DFT results

Na2Au2ThTe4 (C2/m, no. 12) was studied in r2SCAN+rVV10 shifted to the HSE06 gap, where its RI (long-wavelength limit) equals 3.16, its optical dielectric constant equals 10.0, its real part of the complex refractive index at 589 nm equals 3.67, its static electronic birefringence equals 0.230, its birefringence value (Δn) at λ = 589 nm equals 0.182 and its threshold energy for direct absorption of 1 per micrometer equals 1.07 eV.